DFT results

1. Ni2PtI9 (space group P3): PBEsol magnetic moment 0.06 μB per atom